Calculated properties

According to PET-MAD-S 1.6 (machine-learned potential), Fr2H4Pd (I4/mmm) has a min. optical phonon freq. at Γ (imag. as negative) of 34.13 cm⁻¹.
At the rev-vdW-DF2 level, ordered GeSe0.5Te0.5 (Pmn21) ((010) biaxial strain, ε = +1.2%) shows a hole conductivity effective mass (directional harmonic mean) of 0.272 m0, a strain energy E_s of 1.878 meV per atom and an avg. in-plane stress (+ = tension) of 0.979 GPa.
At the r2SCAN meta-GGA level, C8Si5Zr3 (P3m1) shows a lattice parameter along the a axis of 3.250 Å, a c of 21.93 Å, a crystal density of 4.223 g/cm³ and a ⟨d_NN⟩ of 1.944 Å.
According to MACE-MPA-0 (machine-learned potential), Nb2W5 (R-3m) ((11-20) biaxial strain, ε = +1%) has an atomic volume of 16.8 Å3/atom.
According to DFT (PBEsol), EuPd5 (P6/mmm) ((0001) biaxial strain, ε = +1%) has a computed electronic band gap of 0.00 eV.
According to PBEsol+DMFT, AlCoIrMn (P4/nmm) (ε = +2.4% along [001], all other strain components zero) has a maximum dynamically screened moment of a d shell in the paramagnetic state of 3.528 μ_B and a maximum short-time (τ = 0) d-shell moment of 3.701 μ_B.
At the EAM (force field) level, CuPtAl12 (R-3) shows an atomic volume of 15.9 Å3/atom.
According to DFT (PBEsol), Al2GaP3 (P3m1) (uniaxially strained by -0.8% along [0001]) has a strain energy E_s of 0.641 meV per atom and a uniaxial stress (tension positive) of -1.205 GPa.
At the r2SCAN meta-GGA level, CePd2Zn3 (P6/mmm) shows a heat of formation of -0.59 eV per atom.
At the HSE06 hybrid DFT level, CsCl-type iron monosilicide (uniaxially strained by -0.5% along [001]) shows a mean density of states in a window of roughly ±0.2 eV centred on E_F of 0.046 states/eV per atom, a strain energy E_s of 0.413 meV per atom and a uniaxial stress (tension positive) of -2.680 GPa.
At the DFT (PBEsol) level, Co3MoW2 (Pmm2) ((010) biaxial strain, ε = -2.4%) shows a mean density of states in a window of roughly ±0.2 eV centred on E_F of 1.150 states/eV per atom, a strain energy E_s of 12.03 meV per atom and an avg. in-plane stress (+ = tension) of -6.491 GPa.
According to r2SCAN meta-GGA, Al2AuGeSr (I4mm) (under an applied pressure of 1 GPa) has a lattice parameter along the a axis of 4.280 Å, a c of 11.25 Å, a crystal density of 6.628 g/cm³, a ⟨d_NN⟩ of 2.697 Å, a shortest Al–X distance (X in the first shell) of 2.536 Å and a maximum first-shell Al–neighbour separation r_max of 3.026 Å.
According to WC, ClLi4N (R-3m) (biaxially strained by +3% in the (10-10) plane, cell otherwise fixed) has a strain energy E_s of 6.212 meV per atom and an avg. in-plane stress (+ = tension) of 2.634 GPa.
At the SevenNet-0 (machine-learned potential) level, VFe2C (Pna21) (-0.75% uniaxial strain along [100]) shows a strain energy E_s of 0.312 meV per atom and a uniaxial stress (tension positive) of -1.307 GPa.
According to r2SCAN+D3(BJ), tin(IV) fluoride (C2/c) (remark: doubtful) has a lattice parameter b of 4.868 Å.
According to r2SCAN+D3(BJ)-ATM, S8Ta2TiW (P2/m) has an atomic volume of 19.1 Å3/atom.
At the r2SCAN meta-GGA level, tungsten diarsenide (C2/m) shows a mean density of states in a window of roughly ±0.2 eV centred on E_F of 0.360 states/eV per atom.
According to r2SCAN meta-GGA, Ni3Sb4Sr2Zr (P-4m2) has a bulk modulus B_0 of 79 GPa.
At the r2SCAN meta-GGA level, Mn5Sn6 (Immm) (remark: not the ground state; doubtful: it relaxed to a cell whose proportions differ from the given one's by over 8%) shows a heat of formation of 0.10 eV per atom.
At the HSE06 hybrid DFT level, MgS3Se2Zn4 (R3m) shows a lattice parameter along the a axis of 3.948 Å, a c of 48.38 Å, a crystal density of 4.119 g/cm³ and a ⟨d_NN⟩ of 2.394 Å.
At the r2SCAN meta-GGA level, Ba2Sc2O5 (C2/m) shows a strong-absorption onset (α = 10 μm⁻¹) of 4.867 eV, an optical reflectivity at a wavelength of 589 nm of 11.76 %, an index of refraction at 589 nm of 2.044, a k (589 nm) of 0.000, an index of refraction at 193 nm of 2.517 and a k (193 nm) of 1.065.
According to DFT-LDA, AlAuO4Si (I-4) has an electron effective mass m* of 0.43 m0.
According to AM05, Zn4Hg3Se3Te4 (R3m) (remark: doubtful: it includes the strain energy of another functional's geometry) has a heat of formation of -0.29 eV per atom.
At the HSE06 hybrid DFT level, C12O12Ru4S4 (I-43m) (under an applied pressure of 1.5 GPa) shows a computed smallest valence-to-conduction band gap at the same k-point of 3.632 eV.
At the rev-vdW-DF2 level, Fe2GeZn3 (P63/mmc) (remark: doubtful: it includes the strain energy of another functional's geometry) shows a heat of formation of 0.28 eV per atom.
At the DFT (PBEsol) level, AgAl2HgO4 (P-6m2) shows a mean density of states in a window of roughly ±0.2 eV centred on E_F of 0.416 states/eV per atom.
At the r2SCAN meta-GGA level, NbO9Pb4Ta (P3c1) shows a hole conductivity effective mass (directional harmonic mean) of 0.893 m0.
At the TASK level, Al2Cu3Mn (Cmmm) (under an applied pressure of 8 GPa) shows a mean density of states in a window of roughly ±0.2 eV centred on E_F of 0.383 states/eV per atom, a spin polarisation in the vicinity of the Fermi level of -35.78 % and a max. atomic spin moment m_s of 3.693 μ_B.
According to r2SCAN+SOC, Bi2HgSn2 (I4/mmm) (remark: doubtful: it includes the strain energy of another functional's geometry) has a heat of formation of 0.18 eV per atom.
According to DFT (PBEsol), AlBiMg2O6 (R3) (biaxially strained by +1.6% in the (0001) plane, cell otherwise fixed) has a strain energy E_s of 6.222 meV per atom and an avg. in-plane stress (+ = tension) of 6.098 GPa.
At the r2SCAN meta-GGA level, SrNiPdAlSi (Pma2) shows a heat of formation of -0.63 eV per atom.
At the HSEsol+SOC level, K2AgAuS2 (P-6m2) (P-6m2 order with 50% unlike pairs) (remark: doubtful: it includes the strain energy of another functional's geometry) shows an E_rel (reference: P-6m2 ordering, 0% unlike pairs) of 1.593 meV per atom.